According to r2SCAN meta-GGA, Y3Pt3In2Sn (space group Amm2) has a stiffness matrix element C11 of 138 GPa, a stiffness matrix element C12 of 91.4 GPa, a stiffness matrix element C13 of 93.7 GPa, a stiffness matrix element C22 of 185 GPa, a stiffness matrix element C23 of 77.9 GPa and a stiffness matrix element C33 of 179 GPa. At the r2SCAN+U level, As2FeO6Sr2 (space group C2/m, no. 12) shows a stiffness matrix element C44 of 10.7 GPa, a stiffness matrix element C55 of 45.0 GPa, a stiffness matrix element C66 of 41.7 GPa, a stiffness matrix element C15 of 23.0 GPa, a stiffness matrix element C25 of -2.2 GPa and a stiffness matrix element C35 of -2.9 GPa. At the r2SCAN meta-GGA level, Co2ZnZr2 (space group Immm, no. 71) shows a stiffness matrix element C11 of 197 GPa, a stiffness matrix element C12 of 107 GPa, a stiffness matrix element C13 of 119 GPa, a stiffness matrix element C22 of 240 GPa, a stiffness matrix element C23 of 79.6 GPa and a stiffness matrix element C33 of 221 GPa. At the r2SCAN+rVV10 level, Sb3Sc4Te (space group Cmmm, no. 65) shows a stiffness matrix element C44 of 31.3 GPa, a stiffness matrix element C55 of 72.6 GPa and a stiffness matrix element C66 of 31.3 GPa. At the r2SCAN meta-GGA level, Gd3La5O12 (space group P1, no. 1) shows a stiffness matrix element C11 of 195 GPa, a stiffness matrix element C12 of 90.7 GPa, a stiffness matrix element C13 of 92.0 GPa, a stiffness matrix element C22 of 193 GPa, a stiffness matrix element C23 of 96.9 GPa and a stiffness matrix element C33 of 196 GPa. At the r2SCAN+rVV10 level, C17H9Cl2NO3Pb (space group P-1, no. 2) shows a stiffness matrix element C11 of 15.5 GPa, a stiffness matrix element C12 of 10.6 GPa, a stiffness matrix element C13 of 8.8 GPa, a stiffness matrix element C22 of 23.0 GPa, a stiffness matrix element C23 of 20.8 GPa and a stiffness matrix element C33 of 31.5 GPa. At the r2SCAN meta-GGA level, CaLaRhAu (space group Amm2) shows a stiffness matrix element C11 of 104 GPa, a stiffness matrix element C12 of 59.6 GPa, a stiffness matrix element C13 of 55.9 GPa, a stiffness matrix element C22 of 99.0 GPa, a stiffness matrix element C23 of 39.0 GPa and a stiffness matrix element C33 of 99.1 GPa. According to r2SCAN meta-GGA, Y3S4 (space group Cmmm) has a stiffness matrix element C11 of 106 GPa, a stiffness matrix element C12 of 24.6 GPa, a stiffness matrix element C13 of 53.3 GPa, a stiffness matrix element C22 of 171 GPa, a stiffness matrix element C23 of 22.7 GPa and a stiffness matrix element C33 of 137 GPa.